Simulation summary

| Crystal | System | Theory | Remark | ¹⁷O quadrupole coupling constant (C_Q) [MHz] |
|---|---|---|---|---|
| amorphous InGaZnO4 of low density (5.53 g/cm³) | O atom (bonded to 1 In and 2 Ga; 3.86 Å from the defect) at an O vacancy (charge +2; the missing O was bonded to 3 In and 1 Zn; nearest metals In at 2.2 Å, In at 2.4 Å, In at 2.8 Å, In at 3.3 Å and Zn at 3.5 Å) | HSE06 on r2SCAN geometries | such values missed their lab check; a learned potential made the glass; includes a lasting rearrangement of the glass | 6.67 |